Mo diffusion along the (11-24)[1-100] symmetric tilt grain boundary in hcp Ru
functional: r2SCAN meta-GGA
remark: this method missed its lab check
segregation energy from its most stable site in bulk Ru (negative if bound): -0.15 eV